DFT (r2SCAN) predicts that Nb<sub>6</sub>AlSn (Pm-3, No. 200) (remark: doubtful: the cell and its end members may not have kept one structure) has an energy of mixing from Nb3Al and Nb3Sn in the Pm-3n structure of 5.468 meV/atom.